Calculated properties

r2SCAN+rVV10 predicts that TlHg2TcCl8 [P-1] has a NN Tc–Cl separation of 2.37 Å, a NN Hg–Cl separation of 2.43 Å and a NN Tl–Cl separation of 3.11 Å.
r2SCAN predicts that HfTa2Fe9 [R-3m] has a Fe–Fe nearest-neighbor distance of 2.38 Å, a NN Ta–Fe separation of 2.79 Å and a NN Hf–Fe separation of 2.81 Å.
r2SCAN predicts that Ta2Ru3In [P4/mmm] has a NN Ta–Ru separation of 2.68 Å and a NN Ru–In separation of 2.83 Å.
r2SCAN+rVV10 predicts that Ba2CaGaTe5 [Cmc21] has a NN Ga–Te separation of 2.62 Å, a NN Ca–Te separation of 3.04 Å and a NN Ba–Te separation of 3.39 Å.
r2SCAN+rVV10 gives KTlCdBr6 [P312] a NN Tl–Br separation of 2.76 Å, a NN Cd–Br separation of 2.77 Å and a NN K–Br separation of 3.22 Å.
r2SCAN+rVV10 predicts that BSCl [Pnma] has a NN B–Cl separation of 1.78 Å and a NN B–S separation of 1.97 Å.
r2SCAN predicts that Ca3Rh2Ga4 [C2/m] has a NN Rh–Ga separation of 2.50 Å and a NN Ca–Ga separation of 3.10 Å.
r2SCAN+rVV10 predicts that La5ZnTe4 [I4/m] has a NN La–Zn separation of 3.11 Å and a NN La–Te separation of 3.22 Å.
r2SCAN predicts that MgCdIn4S8 [R3m] has a NN Cd–S separation of 2.50 Å, a NN In–S separation of 2.50 Å and a NN Mg–S separation of 2.56 Å.
r2SCAN+rVV10 predicts that AgAlCl4 [I-4] has a NN Al–Cl separation of 2.15 Å and a NN Ag–Cl separation of 2.58 Å.
r2SCAN gives NH4CaCl3 [Pmc21] a NN N–H separation of 1.03 Å, a NN H–Cl separation of 2.34 Å and a NN Ca–Cl separation of 2.69 Å.
r2SCAN gives Sr5Ga5Bi [P-6m2] a Ga–Ga nearest-neighbor distance of 2.68 Å, a NN Sr–Ga separation of 3.28 Å and a NN Sr–Bi separation of 3.34 Å.
r2SCAN predicts that K2NbF6 [P42/mnm] has a NN Nb–F separation of 1.94 Å and a NN K–F separation of 2.57 Å.
r2SCAN gives AgAsS2 [C2/c] a NN As–S separation of 2.24 Å and a NN Ag–S separation of 2.40 Å.
r2SCAN+rVV10 predicts that C2H6O6S2Zn [Cc] has a NN H–O separation of 0.99 Å, a NN H–C separation of 1.09 Å, a NN O–S separation of 1.53 Å and a NN Zn–O separation of 2.00 Å.
r2SCAN gives Hf3Pd7 [C2/m] a NN Hf–Pd separation of 2.73 Å.
r2SCAN predicts that Na2AuH5 [I4mm] has a NN Au–H separation of 1.63 Å and a NN Na–H separation of 2.53 Å.
r2SCAN predicts that Y2MgNi4Sn3 [P-4m2] has a NN Ni–Sn separation of 2.43 Å, a NN Mg–Ni separation of 2.54 Å and a NN Y–Ni separation of 3.24 Å.
r2SCAN predicts that CaCoNiP2 [I-4m2] has a NN Co–P separation of 2.26 Å, a NN Ni–P separation of 2.26 Å and a NN Ca–P separation of 2.97 Å.
r2SCAN predicts that Y3Rh7Si4 [C2/m] has a NN Rh–Si separation of 2.38 Å, a NN Y–Si separation of 2.85 Å and a NN Y–Rh separation of 2.89 Å.
r2SCAN predicts that NaAc(CO3)2 [Pmc21] has a NN C–O separation of 1.28 Å, a NN Na–O separation of 2.39 Å and a NN Ac–O separation of 2.61 Å.
r2SCAN gives Hf2CoCu3Al2 [P3m1] a NN Co–Al separation of 2.47 Å, a NN Cu–Al separation of 2.48 Å, a NN Hf–Co separation of 2.63 Å and a NN Hf–Cu separation of 2.64 Å.
r2SCAN predicts that LaBS3O12 [C2/c] has a NN S–O separation of 1.44 Å, a NN B–O separation of 1.45 Å and a NN La–O separation of 2.40 Å.
r2SCAN predicts that Ba2Mg4Sn3Ge [P-4m2] has a NN Mg–Sn separation of 2.83 Å, a NN Mg–Ge separation of 2.86 Å and a NN Ba–Mg separation of 3.70 Å.